## Sc$_{4}$GaGeC$_{2}$ in P$\bar{6}$m2, (11$\bar{2}$0) surface plane, 4.9-Å-thick slab
DFT-PBEsol results
workfunction: 3.20 eV

## Ta4Al2CN in P-3m1
DFT (LDA) results
average DOS within approximately ±0.4 eV of the Fermi level: 0.309 states/eV per atom

## Sr$_{3}$V$_{2}$O$_{8}$ in C2
rMS-RPBEl results
remark: doubtful
m$_{h}$* (harmonic average over directions): 2.111 m₀

## Sn2Ge5Si in Cm, neutral Si-on-Sn antisite (next to 1 Ge, 2 Si and 1 Sn), 32-atom cell
DFT-HSE06 results
average DOS within approximately ±0.4 eV of the Fermi level: 0.027 states/eV per atom

## Hf$_{3}$ZrS$_{5}$Te$_{3}$ in P3m1, bromine substitutional on tellurium (BrTe) (site 3 of 3), substitution level 1/12
OFR2 results
average DOS within approximately ±0.4 eV of the Fermi level: 0.287 states/eV per atom

## Y$_{3}$Ru$_{2}$Al$_{9}$ in Immm, neutral ruthenium vacancy (VRu), relative to the pure elements, supercell of 28 atoms
DFT-PBEsol results
E$_{form}$: 2.33 eV

## TlHgInBr$_{5}$Cl in P1
DFT-PBEsol results
remark: doubtful: the cell and its end members may not have kept one structure
ΔH$_{mix}$ relative to TlHgInCl$_{6}$ (P312) and TlHgInBr$_{6}$ (P312): -0.673 meV/atom

## CaMgBi in I4/mmm
DFT-r2SCAN results
lattice parameter along the a axis: 4.542 Å
c: 16.41 Å
calculated density: 5.364 g/cm3
average nearest-neighbour interatomic distance: 3.190 Å
smallest interatomic separation: 3.157 Å